r2SCAN with HSE06 band edges predicts that Pb_{Bi} in bismuth orthovanadate (space group No. 60) (defect formation energy minimized over growth conditions) has a charge-state +1 formation energy (E_F at the VB maximum) of 0.28 eV. DFT-r2SCAN predicts that SrCa3IrO6 (space group C2) has an absolute value of eQV_zz/h at the iridium nucleus of 588 MHz and a highest NQR transition frequency for Ir of 324 MHz.